Li₂CdSnS₄ (I4̄2m), +1.5% equibiaxial strain in (001) by HSE → calculated band-gap energy 2.9 eV; vs observed: unstrained Li2CdSnS4 (orthorhombic, Pmn21): band gap 3.26 eV
Ru₅Ni (P6̄m2) by r²SCAN+rVV10 → calculated band-gap energy 0.0 eV
Li2TlAsBr6 (R-3) by GW (G0W0 from HSE06) → calculated band-gap energy 4.0 eV
Na₂AlI₃ (Immm) by DFT-LDA → calculated band-gap energy 1.5 eV
Pt2Ga2Al (P-3m1), on the lattice of Ni2Ga2Al by GAM → calculated band-gap energy 0.0 eV
Ca4Zn2Ni3Ru (Cm) by HISS → calculated band-gap energy 0.0 eV
TiMo₂Ga₉ (Fmmm) by HSEsol → calculated band-gap energy 0.0 eV
MgCN₂ (R3̄m), under 16 GPa pressure by HSE06@PBE → calculated band-gap energy 4.8 eV
Cd4Zn3Se7 (R3m), on the lattice of Cd4Zn3S7 by r²SCAN → calculated band-gap energy 1.4 eV
Pb₃Sn₂S₄Se (R3m), -0.8% equibiaxial strain in (0001) by HLE17 → calculated band-gap energy 0.7 eV
TiSi₃C₄ (P3m1), +1.6% uniaxial strain parallel to [0001] by GFN1-xTB (tight binding) → calculated band-gap energy 0.5 eV
Hf2RuAu (Fm-3m), on the lattice of Hf2RuCu by HSE → calculated band-gap energy 0.0 eV